wurtzite aluminium nitride in P6_3mc, #186, Ge_Al-O_N associate, charge +1, spin 1/2, about Cs symmetry, nucleus: Al with 4 N at 1.87 to 1.90 Å, 3.09 Å from the atom with the most spin, mean of 2 alike by r²SCAN on HSE06 geometries (remark: this charge is never the stable one; the sign means little, as η is near 1) → ²⁷Al quadrupolar coupling constant -2.96 MHz